Within ωB97M-V//r²SCAN+rVV10 with a CCSD(T) cluster correction, the reaction O-AlMeCl* + OH → O-AlCl(OH)* + Me (ligand's substitution by a radical; following O-H* + AlMe2Cl → O-AlMeCl* + CH4; the grafted Al is bonded to one O and one OH of the surface) on α-cristobalite SiO2(101) with 4.9 single silanols per nm² (1.63 nm² cell) (remark: not checked against measurements; the surface has already gained unpaired spins) is found to have an adsorption energy before reaction (negative if bound) of -1.46 eV.